Computed values

We ran DFT (PBEsol) on MnTiO3 (R3c) (-0.75% biaxial strain in the (0001) plane) and found that its strain perpendicular to the (0001) plane is 0.727 %.
When HfZrN2 (P-6m2) (-1.2% biaxial strain in the (0001) plane) is calculated with DFT (PBEsol), the strain perpendicular to the (0001) plane is 0.618 %.
We ran DFT (PBE) on rhombohedral ordered In1.5Ga0.5O3 (R3, rhombohedral) ((0001)-plane biaxial strain: -3%) and found that its strain perpendicular to the (0001) plane is 2.912 %.
We ran PBE+D3(BJ) on hexagonal ordered W0.5Mo0.5S2 (P-6m2, hexagonal) ((0001)-plane biaxial strain: +1%) and found that its strain perpendicular to the (0001) plane is -0.348 %.
When wurtzite CuCl (P63mc) (+1.5% biaxial strain in the (0001) plane) is calculated with DFT (PBEsol), the strain perpendicular to the (0001) plane is -1.657 %.
We ran DFT (LDA) on CaZrO3 (P3m1) (+2% biaxial strain in the (0001) plane) and found that its strain perpendicular to the (0001) plane is -2.337 %.
We ran DFT (PBEsol) on rhombohedral ordered SnS1.75Te0.25 (R3m, rhombohedral) ((0001)-plane biaxial strain: +1%) and found that its strain perpendicular to the (0001) plane is -0.501 %.
We ran DFT (PBEsol) on dolomite (CaMgC2O6) ((0001)-plane biaxial strain: -3.6%) and found that its strain perpendicular to the (0001) plane is 4.304 %.